Calculated properties

| Crystal | Space group | System | Method | Result |
|---|---|---|---|---|
| As4La2Rh3V | P-4m2 | neutral vacancy on the lanthanum sublattice (v(La)), supercell of 30 atoms | r²SCAN | mean outward relaxation of the nearest neighbours around the defect -0.013 Å; largest displacement of a host atom 0.112 Å |
| (010) AuIn2Pd8 surface | Immm | film thickness 10.6 Å | PBEsol | workfunction 5.04 eV |
| HfPbS4Tl2 | C2/c | - | HSE06 | calculated largest energy gap near the Fermi level 1.428 eV; calculated occupied-unoccupied gap 1.428 eV |
| Nb2S8SnTi | C2 | substitutional silver impurity at the tin site (AgSn), sublattice concentration 1/4 | rev-vdW-DF2 | DOS within ~0.4 eV of E_F 0.351 states/eV per atom |